GGA-PBE predicts that Ga₃Pb₂S₂ (space group R3̄m) (remark: doubtful: it includes the strain energy of another functional's geometry) has a formation energy of 0.06 eV/atom.
PET-MAD-S 1.6 (machine-learned potential) predicts that Cd₃S₈Zn₅ (space group P3m1) has a formation energy of -0.92 eV/atom.
r2SCAN meta-GGA gives cubic CuLaO₃ (P4/mmm before relaxation) a formation energy of -2.28 eV/atom.
rSCAN predicts that Pt8GeSi3 (space group P2/m) (remark: doubtful: it includes the strain energy of another functional's geometry) has a formation energy of -0.66 eV/atom.